1. α-cristobalite SiO2(101) with 4.9 single silanols per nm², band of the C-O stretch of CO bonded to Ru (the higher in wavenumber of 2 such; one mode per cell) at the reacting site after the step O-Ru(C5H5)(CO)2* + H2O → O-Ru(OH)(CO)2* + CpH (earlier: RuCpEt(CO)2 binds at O-H and loses Et as C2H6), 1.6 nm² cell: rev-vdW-DF2 (remark: the product may have lower forms) avg. bond length (stretching bonds) 1.155 Å